DFT results

In4NAs3 (space group R3m), (11-20) surface, 10.2 Å film / LDA / ionization energy 5.11 eV
GeSi4 (space group C2/m), (001) surface, 8.3 Å film, hydrogen-capped / LDA / ionization energy 5.17 eV
GeS (germanium(II) sulfide), neutral Ge vacancy in a sheet, 32-atom simulation cell / PBE (remark: doubtful) / ionization energy 5.18 eV
Bi₂GeSe₂Te₂ (space group R3m, #160), sheet, 1-layer-thick film / rev-vdW-DF2 (remark: doubtful) / ionization energy 4.65 eV